Simulation summary

crystal & system & theory & remark & initial-state O 1s binding-energy shift (relative to its element's mean in the defect-free film) [eV] & initial-state O 1s binding-energy shift (relative to the same atom without the defect) [eV] \\
\hline
amorphous InGaZnO$_4$ cooled from the melt at 270 K/ps & O atom (bonded to 2 In, 1 Ga and 1 Zn; 3.25 Å from the defect) at interstitial H (charge -1; as a hydroxyl; nearest metals Zn at 2.5 Å, In at 2.7 Å, Ga at 2.9 Å, In at 3.0 Å and In at 3.0 Å) & DFT-r2SCAN & not checked against measurements; a learned potential made the glass; it may ionize in a larger cell; metals trap two of the electrons, and in HSE06 such forms are almost never as stable as charge +1; without the cell's charged background, about 0.2 eV higher per unit of positive charge; with the core hole its sign may differ & 0.20 & -0.05 \\